tetragonal nickel indium oxide NiIn₂O₅ (space group P4₂/mbc) | r2SCAN+U | calculated E_gap 0.96 eV
tetragonal barium yttrium sulfide Ba₂Y₂S₅ (space group I4/mmm) | r2SCAN | atomic volume 30.4 Å³/atom
Fe6RuAl8 (space group P4/mmm) | r2SCAN | enthalpy of formation -0.25 eV/atom
K10MgSc8GeS20 (space group P2/m) | r2SCANh | enthalpy of formation -1.86 eV/atom
zinc-blende MnN (space group F-43m), double counting: fixed, bands: pbesol, kelvin: 600 | PBEsol+DMFT at 600 K with a fixed double counting | magnetic-ion character at the poorer band edge in DMFT, set to 0 if gapless or if a wide band determines the gap 0.00 %
tetradymite-type Sb₂Te₂Se | r2SCAN+D4 | enthalpy of formation -0.19 eV/atom
monoclinic strontium copper oxide SrCu₄O₃ (space group Cm) | r2SCAN | calculated smallest direct band-gap energy E_g,dir 1.30 eV
CuFeSc2O5 (space group P63/mmc) | r2SCAN+U | enthalpy of formation -2.74 eV/atom
wurtzite AgBr(10-12) surface | r2SCAN | surface energy 0.15 J m-2
LiTa12O12 (space group P4/mmm) | PBEsol | total magnetic moment per atom 0.00 μB/atom
trigonal KBa₂RuNb₂O₉ (space group P-3m1) | r2SCAN | enthalpy of formation -2.73 eV/atom
tetragonal manganese iron nitride MnFe₄N₅ (space group I4/m) | r2SCAN | enthalpy of formation -0.04 eV/atom
rhombohedral Sc₂Mn₃Ni intermetallic (space group R-3m), (21-31) facet | r2SCAN | surface energy 1.74 J m-2
FeV(BO3)2 (space group R-3) | r2SCAN+U | compression modulus 200 GPa
rhombohedral nickel vanadium chloride NiV₂Cl₆ (space group R-3) | r2SCAN+U | elastic shear modulus 11 GPa | E 27 GPa
orthorhombic chromium iron germanide CrFeGe (space group Pnma), NM calculation | r2SCAN | atomic volume 11.7 Å³/atom
monoclinic calcium nickel selenide CaNi₃Se₄ (space group P2₁/c) | r2SCAN | total magnetic moment per atom 0.00 μB/atom
triclinic K₃Rh₂ intermetallic (space group P-1) | r2SCAN | ρ 2.17 g cm⁻³ | energy above the convex hull of competing phases 91 meV/atom | cohesion energy 2.60 eV/atom | density of states at the Fermi level 0.99 per eV per atom
Li2V3O5 (space group P-1) | r2SCAN+U | compression modulus 152 GPa
orthorhombic cobalt aluminum sulfide CoAlS₃ (space group Pnma) | r2SCAN | atomic volume 18.8 Å³/atom
trigonal erbium lutetium carbide Er₂LuC₂ (space group P3m1) | r2SCAN | atomic volume 19.5 Å³/atom
triclinic Au₃IrOF₄ (space group P-1) | r2SCAN | maximum local magnetic moment 0.30 μ_B | net magnetization 0.00 T | magnitude of the spin polarisation P at the Fermi energy 15 %
orthorhombic lanthanum gold oxide LaAu₃O₆ (space group Pmmn) | r2SCAN | calculated smallest direct band-gap energy E_g,dir 1.59 eV
NiPd5 (space group P-6m2) | r2SCAN (remark: the magnetic order is undecided) | maximum local magnetic moment 1.16 μ_B | net magnetization 0.38 T | magnitude of the spin polarisation P at the Fermi energy 73 %
orthorhombic ZnIn₂As₂Te (space group Pmn2₁) | r2SCAN | calculated smallest direct band-gap energy E_g,dir 0.51 eV
Pd5Ag2Si3 (space group P-1) | r2SCAN | enthalpy of formation -0.47 eV/atom
hexagonal Re₃Fe₄Pd intermetallic (space group P-6m2) | r2SCAN | ρ 13.76 g cm⁻³ | energy above the convex hull of competing phases 223 meV/atom | cohesion energy 5.49 eV/atom | density of states at the Fermi level 0.65 per eV per atom
Sr3Nb2CS4 (space group C2/c) | r2SCAN | ρ 4.25 g cm⁻³ | energy above the convex hull of competing phases 79 meV/atom | cohesion energy 5.55 eV/atom | density of states at the Fermi level 0.11 per eV per atom
rhombohedral indium niobium sulfide In₃NbS₆ (space group R-3m) | r2SCAN+rVV10 | atomic volume 21.6 Å³/atom
hexagonal magnesium manganese boride MgMnB₄ (space group P6/mmm) | r2SCAN | compression modulus 164 GPa
α-PbO2-type MgF₂ | derived from diffusion Monte Carlo on cohesion (with LDA's fixed nodes) and from the RPA on formation and cohesion (on r2SCAN's orbitals) | RPA underestimate of E_coh 0.25 eV/atom
rhombohedral ordered InAs₀.₈P₀.₂ (space group R3m) | r2SCAN+rVV10 | enthalpy of formation -0.35 eV/atom